When an O atom (bonded to 2 In, 1 Ga and 1 Zn; 3.71 Å from the defect) at interstitial H (charge +1; as a hydroxyl; nearest metals In at 2.6 Å, In at 2.6 Å, In at 2.9 Å, Ga at 3.1 Å and In at 3.1 Å) in amorphous InGaZnO4 of low density (5.24 g/cm³) is calculated with r2SCAN (remark: such values missed their lab check; a learned potential made the glass), the NQCC C_Q for ¹⁷O is -1.94 MHz and the quadrupolar asymmetry is 0.87.